Crystal & Space group & Case & Functional & Remark & Result & observed \\
\hline
Ag$_{3}$Ni$_{3}$Sn$_{2}$ & Pmm2, orthorhombic & - & PET-OMat-S (machine-learned potential) & - & lowest zone-center optical phonon frequency (negative if imaginary) 62.68 cm-1 & - \\
CuInSe$_{2}$ & R3m, rhombohedral & +1% uniaxial strain parallel to [11-20] & GGA-PBEsol & - & average transverse strain -0.348 % & - \\
Nb$_{3}$FeCo$_{8}$ & P6$_{3}$mc, hexagonal & - & GGA-PBE & - & volume 12.4 Å^3/atom & - \\
KNbO3 & Pm-3m & -2.25% biaxial strain in the (110) plane & GW (G₀W₀@PBE) & - & calculated direct gap E$_{g}$,dir 2.926 eV & - \\
RbAlPBr & Cc, monoclinic & - & GGA-PBEsol & doubtful & harmonic mean of the directional hole effective masses 2.067 m_e & - \\
YPbAsI2 & P-6m2 & - & LDA & doubtful: it includes the strain energy of another functional's geometry & enthalpy of formation -0.57 eV atom⁻¹ & - \\
Hf$_{3}$Zr$_{6}$V$_{4}$Co & P6$_{3}$/mmc, hexagonal & - & GGA-PBE & - & maximum local spin moment 0.000 μB & - \\
ZrTl & P4/nmm, tetragonal & - & rev-vdW-DF2 & - & D(E) averaged from about 0.2 eV below to about 0.2 eV above E$_{F}$ 1.177 states/eV per atom; ⟨v$_{F}$⟩ 3.112 10⁵ m/s & - \\
MgCd$_{2}$Zn$_{3}$Se$_{6}$ & P31m, trigonal & +2.4% uniaxial strain parallel to [1-100] & LDA & - & harmonic mean of the directional hole effective masses 0.259 m_e; energy relative to the unstrained structure 2.399 meV/atom; uniaxial stress (+ tensile, − compressive) 1.330 GPa & - \\
BaCeNCl$_{3}$ & Ima2, orthorhombic & +3.6% (001) biaxial strain & GGA-PBE & - & volume 28.2 Å^3/atom & - \\
AuInTe$_{2}$ & I4/mcm, tetragonal & - & GGA-PBEsol & - & calculated VBM–CBM gap 0.00 eV & - \\
In2AlN3 & Imm2 & -3.6% uniaxial strain along [001] & GGA-PBE & - & calculated VBM–CBM gap 0.68 eV & - \\
ordered In$_{0.5}$Ga$_{0.25}$Al$_{0.25}$N & Pc, monoclinic & -1.6% (001) biaxial strain & GGA-PBE & - & energy relative to the unstrained structure 7.290 meV/atom; mean in-plane stress σ$_{∥}$ (positive = tensile) -5.547 GPa & - \\
wurtzite CdO & P6$_{3}$mc, hexagonal & - & HSEsol & - & calculated direct gap E$_{g}$,dir 1.004 eV & CdO (Fm-3m): smallest direct gap = 2.3 eV (approximate) \\
hexagonal LiO & - & +1% uniaxial strain parallel to [11-20] & r²SCAN & - & average electron effective mass 0.88 m_e & - \\
In$_{4}$N$_{3}$Cl$_{3}$ & Cm, monoclinic & +0.5% (001) biaxial strain & GGA-PBE & - & volume 22.4 Å^3/atom & - \\
Sc$_{2}$FeO$_{3}$S & P-6m2, hexagonal & (0001)-layered antiferromagnetic order & GGA-PBEsol & - & net spin moment 0.00 μB/atom & - \\
ZrGeO4 & C2/m & on the lattice of ZrTiO4 & GGA-PBEsol & - & calculated direct gap E$_{g}$,dir 3.057 eV & - \\
YAu$_{2}$Si$_{2}$ & I4/mmm, tetragonal & - & GGA-PBEsol & - & D(E) averaged from about 0.2 eV below to about 0.2 eV above E$_{F}$ 0.243 states/eV per atom & - \\
In4SbAs3 & Cmmm & - & LDA & - & D(E) averaged from about 0.2 eV below to about 0.2 eV above E$_{F}$ 0.593 states/eV per atom & - \\
ordered EuS$_{0.5}$Te$_{0.5}$ & P4/mmm, tetragonal & - & HSE & - & net spin moment 3.50 μB/atom & - \\
ordered Ta$_{0.75}$Nb$_{0.25}$Ru & Pmmm, orthorhombic & external pressure of 3 GPa & MACE-MPA-0 (machine-learned potential) & - & volume 16.0 Å^3/atom & - \\
InAgO & Cmme & - & LDA & - & volume 17.1 Å^3/atom & - \\
Ba$_{2}$ZrPbO$_{6}$ & Fm-3m, cubic & - & optB88-vdW & doubtful & harmonic mean of the directional hole effective masses 1.343 m_e & - \\